Computed values

crystal & case & functional & remark & solute segregation energy to the energetically preferred site from a substitutional site in bulk NiAl (negative if bound) [eV] \\
\hline
NiAl (CsCl prototype), Σ5 (310)[001] symmetric tilt GB, S on Ni site & area per solute atom of 0.78 nm² & PBEsol & not checked against measurements; the solute relaxes over 1 Å off that site & -1.69 \\